First-principles data

Compound  Symmetry  Case  Theory  Remark  Result
(101)-oriented α-cristobalite SiO2 with a single-silanol surface concentration of 4.9 × 10¹⁴ cm⁻²  -  O atom (in C13H17HfO4; bonded to C and O; one of 2 alike) of the adsorbed product of the step O-Hf(MeCp)2(OMe)* + O3 → O-Hf(MeCp)(OMe)(MeCpO3)* (earlier: Hf(MeCp)2Me(OMe) binds at O-H and loses Me as CH4), adsorbed at an areal density of 0.61/nm²  r2SCAN on r2SCAN+rVV10 geometries  the product may have lower forms; less sure, as electrons probably drifted into a level that the hole pulls down  Bader charge on core-ionised O, counting the hole's positive charge -0.31 e; change in adsorbate Bader electron population from the ground state to the core-hole state (overestimates electron transfer) 0.07
gaseous CH3CH2I  -  N2 bath gas at 100 Pa, reactant at 10 Pa  unimolecular rate theory on PBE0-D3(BJ)  the same calculation in ωB97M-V missed its lab check on main-group rates  log10(k_max / s⁻¹) for total one-step unimolecular decomposition at 100 °C, with k_max an upper bound -15.7; log10(k_max / s⁻¹) for total one-step unimolecular decomposition at 200 °C, with k_max an upper bound -9.4; log10(k_max / s⁻¹) for total one-step unimolecular decomposition at 300 °C, with k_max an upper bound -5.3; log10(k_max / s⁻¹) for total one-step unimolecular decomposition at 400 °C, with k_max an upper bound -2.5; temperature at which the upper bound on the total single-step unimolecular decomposition rate constant reaches 0.01 s⁻¹ 420 °C
TaAs  I41md  free-standing 1.01 nm diameter [100] nanowire, 16 atoms per repeat, as Ta8As8, 300 K, current along the wire, by projection on atomic spheres  r²SCAN  partly reconstructed from the ideal cut  ballistic conductance fraction at undercoordinated sites 70.0 %
Al(N(CH3)2)3F* → Al(N(CH3)2)2F* + N(CH3)2* on the Al-terminated Al3Ti(110) surface  -  -  RPBE//rev-vdW-DF2  -  activation energy from the adsorbed reactant 0.39 eV